First-principles data

When MgZn2O3 (space group P3m1) (-1% biaxial strain in the (0001) plane) is calculated with CHGNet 0.3.0 (machine-learned potential), the E(ε) − E(0) is 1.340 meV per atom and the ⟨σ∥⟩ (tension positive) is -1.757 GPa.